Calculated properties

Q: What does GFN1-xTB (tight binding) give for TiSi4C5 (space group I-4m2, tetragonal) (remark: without LO-TO splitting)?
A: The highest phonon wavenumber at q = 0 (without LO–TO splitting) is 770 1/cm.

Task: estimate the PBEsol result for In3AlAs2Sb2 (space group Cmm2) (-1% uniaxial strain along [010]) (remark: without LO-TO splitting).
Answer: highest phonon wavenumber at q = 0 (without LO–TO splitting) 307 1/cm

Q: What does PBEsol give for SnZr3 (space group P6_3/mmc, hexagonal) (remark: without LO-TO splitting)?
A: The highest phonon wavenumber at q = 0 (without LO–TO splitting) is 200 1/cm.

Task: estimate the SevenNet-0 (machine-learned potential) result for AlCuRu (space group P-3m1, trigonal) (remark: without LO-TO splitting).
Answer: highest phonon wavenumber at q = 0 (without LO–TO splitting) 299 1/cm